Calculated properties

At the GGA-PBE level, NbW2Al8 [No. 12] shows a net magnetization of 0.00 μB per atom.

According to r²SCAN, Th3NiGa2Al3 [P-62m] has a net magnetization of 0.00 μB per atom.

At the r²SCAN+rVV10 level, SnNbSe2 [No. 187] shows a net magnetization of 0.00 μB per atom.

At the r²SCAN level, MnPdSi [No. 189] shows a net magnetization of 0.00 μB per atom.

At the r²SCAN+rVV10 level, RbI2F [P4/mmm] shows a net magnetization of 0.00 μB per atom.

At the r²SCAN level, Li2Pt3Al6 [No. 71] shows a net magnetization of 0.00 μB per atom.

At the r²SCAN+rVV10 level, wurtzite AlN [P63mc] shows a net magnetization of 0.00 μB per atom.

According to r²SCAN, Na2PdSb [No. 216] has a net magnetization of 0.00 μB per atom.